DFT results

formula  case  theory  remark  E_slab+ads − E_slab − E_ads,free [eV]
EtSH adsorbed on Si(111), with one H on each top Si atom  molecular adsorbate, areal density 0.87 nm⁻²  RPA@PBEsol//r2SCAN+rVV10  not checked against measurements  -0.18